| compound | case | functional | remark | transition level above valence band of amorphous In2O3 (+1/0) [eV] |
|---|---|---|---|---|
| vacant O site near the boundary between non-crystalline HfO$_{2}$ and non-crystalline In$_{2}$O$_{3}$ | site in the amorphous HfO$_{2}$ film, 1.0 Å off interface 1, bonds to 3 hafnium and 1 indium | HISS | one site in one model; one charge is only metastable; not converged with the cell's size; the same calculation in HSE06 missed its lab check | 3.52 |